1. monoclinic AgGeSeS2 (space group C2/m): HSE06+D3(BJ) atomic volume 22.0 Å³ per atom
2. tetragonal BaLaS2F (space group P4/nmm): HISS+SOC atomic volume 26.0 Å³ per atom
3. monoclinic Li2HgGeS2Se2 (space group C2): LDA formation energy from the elements -0.74 eV per atom
4. Cd2Mg5Se7 (space group R3m): HSE06 calculated Eg 2.61 eV
5. rhombohedral Zr2InN (zirconium indium nitride) (space group R-3m): HSE06 calculated Eg 0.00 eV
6. tetragonal Ta3W2Co intermetallic (space group P4/mmm): EAM (force field) bulk modulus B0 199 GPa
7. monoclinic WVN (tungsten vanadium nitride) (space group P2/m): PET-OMAD-S (machine-learned potential) (remark: without LO-TO splitting) top zone-centre optical mode 696 cm-1
8. monoclinic AlB3SbAs3 (space group Pm): AM05 (remark: doubtful) average electron effective mass 0.29 m0
9. Ca3Sn (space group Pm-3m): PET-OMat-S (machine-learned potential) formation energy from the elements -0.43 eV per atom
10. cubic SrHfO3, under an applied pressure of 10 GPa: HSE06 atomic volume 13.1 Å³ per atom
11. orthorhombic Ga4AlP3As2 (space group Imm2): r2SCAN lattice parameter a 3.921 Å, lattice constant b 19.60 Å, c-axis length 5.536 Å, density ρ 4.283 g cm⁻³, mean nearest-neighbor separation 2.379 Å
12. trigonal Cd3Sn3S4Se2 (space group P3m1), with the lattice vectors of Pb3Sn3S4Se2: HSE06 calculated Eg 0.87 eV